DFT results

| compound | space group | system | functional | remark | result |
|---|---|---|---|---|---|
| 3C-SiC | F-43m | Ni on Si's site, charge -1, 3 unpaired electrons, no free-carrier scattering, 1e20 defects/cm³ | PBEsol (partly with r2SCAN force constants) + T-matrix and Boltzmann transport | the same calculation in r2SCAN missed its lab check on dopants that give free carriers; the defect's scattering is probably a little low; leaves out scattering by the defect's spin or reorientation; from a small supercell, whose images affect the defect strongly | mean phonon-defect scattering rate from the force-constant change alone (2 THz) 0.053 ns⁻¹; mean phonon-defect scattering rate from the force-constant change alone (3 THz) 0.29 ns⁻¹; mean phonon-defect scattering rate from the force-constant change alone (4 THz) 1.0 ns⁻¹; mean phonon-defect scattering rate from the force-constant change alone (6 THz) 10 ns⁻¹; mean phonon-defect scattering rate from the force-constant change alone (8 THz) 99 ns⁻¹; mean phonon-defect scattering rate from the force-constant change alone (12 THz) 79 ns⁻¹ |
| beta-Ga<sub>2</sub>O<sub>3</sub> | C2/m | substitutional N impurity at the O site, 3-fold O site (2 tetrahedral Ga neighbors), q = 0, 1 unpaired e⁻, defect density 1e20 cm^-3 | PBEsol (partly with r2SCAN force constants) + T-matrix and Boltzmann transport | the same calculation in r2SCAN missed its lab check; leaves out scattering by the defect's spin or reorientation; the longest shear waves are probably too slow | mean phonon-defect scattering rate from the force-constant change alone (1 THz) 0.042 ns⁻¹ |
| C | Fd-3m | N on C's site, neutral, 1 unpaired electron, 1e20 defects/cm³ | r2SCAN + T-matrix and Boltzmann transport | this method missed its lab check; leaves out scattering by the defect's spin or reorientation | mean phonon-defect scattering rate from the force-constant change alone (4 THz) 0.094 ns⁻¹; mean phonon-defect scattering rate from the force-constant change alone (6 THz) 0.52 ns⁻¹; mean phonon-defect scattering rate from the force-constant change alone (8 THz) 1.9 ns⁻¹; mean phonon-defect scattering rate from the force-constant change alone (12 THz) 16 ns⁻¹; mean phonon-defect scattering rate from the force-constant change alone (16 THz) 63 ns⁻¹; mean phonon-defect scattering rate from the force-constant change alone (24 THz) 54 ns⁻¹ |
| α-Al<sub>2</sub>O<sub>3</sub> | R-3c | substitutional Mg impurity at the Al site, 1×10²⁰ cm⁻³ of defects in the -1 charge state, neglecting phonon-carrier scattering | PBEsol (partly with r2SCAN force constants) + T-matrix and Boltzmann transport | the same calculation in r2SCAN missed its lab check on dopants that give free carriers; the defect's scattering is probably a little low | mean phonon-defect scattering rate from the force-constant change alone (2 THz) 0.048 ns⁻¹; mean phonon-defect scattering rate from the force-constant change alone (3 THz) 0.25 ns⁻¹; mean phonon-defect scattering rate from the force-constant change alone (4 THz) 0.91 ns⁻¹; mean phonon-defect scattering rate from the force-constant change alone (6 THz) 8.4 ns⁻¹; mean phonon-defect scattering rate from the force-constant change alone (8 THz) 31 ns⁻¹; mean phonon-defect scattering rate from the force-constant change alone (12 THz) 68 ns⁻¹ |